Calculations on a (110) slab of TaCu2Al (P4mm, #99) (6.0 Å thin film) with r²SCAN yield a density of states within about 0.2 eV of the Fermi level of 0.590 states/eV per atom. With AM05, we obtain for Ta2Mo2C3 (C2/m) a density of states within about 0.2 eV of the Fermi level of 0.416 states/eV per atom. Calculations on a (100) slab of La4Cu2O (I4/mmm, #139) (4.9 Å thin film) with BLYP yield a density of states within about 0.2 eV of the Fermi level of 1.230 states/eV per atom. With r²SCAN, we obtain for the (110) surface of ZrAuGa (Pnma) (3.4 Å film) a density of states within about 0.2 eV of the Fermi level of 0.672 states/eV per atom. Calculations on a (11-20) slab of CoPdNi4 (P3m1, #156) (7.6 Å thin film) with HSE (remark: doubtful: the run may have ended in a false, metastable or unconverged electronic or spin state) yield a density of states within about 0.2 eV of the Fermi level of 0.205 states/eV per atom, a spin polarisation near the Fermi level of -3.97 % and a largest spin moment on one atom of 2.222 μB. Calculations on a (0001) film of Ir2In3 (approx. thickness 11 Å, Ga instead of the outermost In) with r²SCAN yield a density of states within about 0.2 eV of the Fermi level of 0.465 states/eV per atom. Calculations on a (100) slab of SrIn8 (I4/mmm, #139) (19.6 Å thin film) with DFT-LDA (remark: doubtful: the cells may differ in a second way, such as a distortion that only some of them made, so their differences needn't come from the stated change) yield a density of states within about 0.2 eV of the Fermi level of 0.498 states/eV per atom. Calculations on a (001) film of Hf2Ta3 (approximately 9 Å thick, {433} in cubic notation, with titanium replacing the outermost hafnium) with GGA-PBEsol yield a density of states within about 0.2 eV of the Fermi level of 1.328 states/eV per atom. With HISS, we obtain for the (11-20) surface of Zr6Ti12O (R-3m) (9.0 Å film) a density of states within about 0.2 eV of the Fermi level of 0.470 states/eV per atom. Calculations on a (001) slab of Au6Ag5Cu (Immm, #71) (12.1 Å thin film) with DFT-LDA (remark: doubtful) yield a density of states within about 0.2 eV of the Fermi level of 0.314 states/eV per atom. Calculations on a (010) slab of Ag2NiGaF8 (Cmmm, #65) (7.4 Å thin film) with r2SCAN+rVV10 yield a density of states within about 0.2 eV of the Fermi level of 0.290 states/eV per atom, a spin polarisation near the Fermi level of 82.96 % and a largest spin moment on one atom of 1.527 μB. Calculations on a (110) slab of Mn5FeCo4 (P4/mmm, #123) (4.0 Å thin film) with PBEsol+SOC yield a density of states within about 0.2 eV of the Fermi level of 1.197 states/eV per atom, a largest spin moment on one atom of 3.823 μB and a largest orbital moment on one atom, in size of 0.115 μB. With HSE, we obtain for the (100) surface of LaPtPdGa2 (P4/nmm) (8.6 Å film) a density of states within about 0.2 eV of the Fermi level of 0.512 states/eV per atom. Calculations on a (001) slab of Ca3Ir4Sn4 (I-43m, #217) (8.0 Å thin film) with r2SCAN+SOC yield a density of states within about 0.2 eV of the Fermi level of 0.674 states/eV per atom. Calculations on a (101) film of Mg2HfZn3 (about 12 Å thick ({310} on the underlying cubic axes), with Li for the outermost Mg) with optB88-vdW yield a density of states within about 0.2 eV of the Fermi level of 0.526 states/eV per atom. Calculations on the (110) surface of Ti3TaCoAl5 (P4mm) (5.9 Å film) with HSE (remark: doubtful: the cells may be in different spin or electronic states, so their differences needn't come from the stated change) yield a density of states within about 0.2 eV of the Fermi level of 0.516 states/eV per atom. With r2SCAN+rVV10, we obtain for W6Ag (R-3) a density of states within about 0.2 eV of the Fermi level of 0.523 states/eV per atom. With GGA-PBEsol, we obtain for a (001) slab of Sc5Bi4Se (I4/mmm, #139) (14.6 Å thin film) a density of states within about 0.2 eV of the Fermi level of 0.310 states/eV per atom. Calculations on a (110) film of MgScGa (about 9 Å thick, with La for the outermost Sc) with BEEF-vdW yield a density of states within about 0.2 eV of the Fermi level of 0.443 states/eV per atom. With optB86b-vdW, we obtain for a (100) slab of YGe (Pnma, #62) (15.8 Å thin film) a density of states within about 0.2 eV of the Fermi level of 0.666 states/eV per atom. With r²SCAN, we obtain for a (100) slab of ruthenium dioxide (C2/m, #12) (6.9 Å thin film) a density of states within about 0.2 eV of the Fermi level of 0.638 states/eV per atom. Calculations on Hf2VZn (P4/mmm) with r²SCAN yield a density of states within about 0.2 eV of the Fermi level of 1.306 states/eV per atom and a mean Fermi velocity of 2.651 10⁵ m/s. Calculations on a (100) slab of TiPtNiZn (I-4m2, #119) (5.7 Å thin film) with r²SCAN yield a density of states within about 0.2 eV of the Fermi level of 0.814 states/eV per atom. Calculations on a (010) slab of Zr3C2O (C2/m, #12) (4.9 Å thin film) with GGA-PBEsol yield a density of states within about 0.2 eV of the Fermi level of 0.309 states/eV per atom. With mBEEF, we obtain for AuAg4Al (Cmmm, #65) a density of states within about 0.2 eV of the Fermi level of 0.266 states/eV per atom. Calculations on a (010) slab of MgCoAs (Pnma, #62) (7.9 Å thin film) with GGA-PBEsol yield a density of states within about 0.2 eV of the Fermi level of 0.675 states/eV per atom. With r²SCAN, we obtain for a (11-20) slab of Ru2CoNi (R-3m, #166) (5.2 Å thin film) a density of states within about 0.2 eV of the Fermi level of 1.287 states/eV per atom, a spin polarisation near the Fermi level of -9.79 % and a largest spin moment on one atom of 2.026 μB. Calculations on a sheet of SiTe (R-3m) (1 layer) with r2SCAN-L yield a density of states within about 0.2 eV of the Fermi level of 0.122 states/eV per atom. With r²SCAN, we obtain for the (010) surface of Sc6Au5Ag (Cmmm) (21.5 Å film) a density of states within about 0.2 eV of the Fermi level of 0.730 states/eV per atom. Calculations on W6Mo (I4/mmm) with r²SCAN yield a density of states within about 0.2 eV of the Fermi level of 0.439 states/eV per atom. Calculations on a (101) slab of MoRh3Zn2 (P4/mmm, #123) (10.9 Å thin film) with r²SCAN yield a density of states within about 0.2 eV of the Fermi level of 0.661 states/eV per atom. With GGA-PBEsol, we obtain for a (010) slab of BaSbAs (P21/m, #11) (6.4 Å thin film) (remark: doubtful) a density of states within about 0.2 eV of the Fermi level of 0.640 states/eV per atom.